Q: What does harmonic transition-state theory on r2SCAN+rVV10//rev-vdW-DF2 give for the reaction Rh(EtCp)(cod)* → Rh(cyclo[CH2CH2CHCHCH2CHCHCH])(EtCp)* + H* on Rh(211) precovered with 7.9 NH per nm² (1.78 nm² cell, cod: 1,5-cyclooctadiene) (remark: the same calculation in rev-vdW-DF2 missed its lab check on clean surfaces' barriers; any barrier to entering the layer is left out; the slab's lower magnetic state isn't used; may be too fast, as any rise to the separated fragments isn't counted)?
A: The log10 of the reaction probability per collision from the gas (300 °C, if the layer doesn't block it) is -2.1.

Q: What does harmonic transition-state theory on RPBE//rev-vdW-DF2 give for the reaction O<sub>3</sub>* → O<sub>2</sub>* + O* on Ru(10-15) precovered with 1.2 DMPD per nm² (1.69 nm² cell, dmpd: 2,4-dimethylpentadienyl) (remark: no saddle was found on the path)?
A: The log10 of the reaction probability per collision from the gas (300 °C, if the layer doesn't block it) is 0.0.

Task: estimate the harmonic transition-state theory on r2SCAN+rVV10//rev-vdW-DF2 result for the reaction Ir(C2H4)2(Cp)* → Ir(C2H4)2* + (Cp)* on Ir(111) precovered with 1.9 (Cp) per nm² (cell cross-section 1.61 nm^2) (remark: the same calculation in rev-vdW-DF2 missed its lab check on clean surfaces' barriers; the layer has a lower arrangement that the search missed; the path may rise further; any barrier to entering the layer is left out; only an estimate, as no saddle converged; may be too fast, as any rise to the separated fragments isn't counted).
Answer: log10 of the reaction probability per collision from the gas (300 °C, if the layer doesn't block it) -3.3